First-principles data

Within B3LYP-D4/C-PCM, Si–Si bond scission by OH⁻ in water for the silicon model cluster Si(OH)3–SiH2F (3 extra explicit H2O, [etchant] = 1 M, associative pathway) (remark: this method missed its lab check) is found to have a Gibbs free energy at 25 °C of the upper point relative to the lower point (points taken from the ωB97M-V barrier) of 63.8 kJ/mol.